Calculated properties

bare Cu(111) vs. methylated amorphous SiO$_{2}$ standing in for SiOCH, σ(Si-CH$_{3}$) = 2.8 nm⁻², σ(OH) = 1.4 nm⁻², initial uptake of (diisopropylamino)silane after the inhibitor butanethiol (100 Pa; a layer with a one-molecule gap in each cell wherever it stays), precursor partial pressure 10 Pa; transition-state theory on rev-vdW-DF2//r2SCAN+rVV10 (no better than guessing on published processes) (remark: this method missed its lab check on sticking probabilities; first steps on ideal surfaces, not a film's selectivity; one patch of a glass that a learned potential made; the slab may have a lower form; this approach missed its lab check on selectivity; uptake on Cu(111) may be too high); log10 of the uptake rate on Cu(111) over that on SiOCH (150 °C) -24.0; log10 of the uptake rate on Cu(111) over that on SiOCH (250 °C) -19.1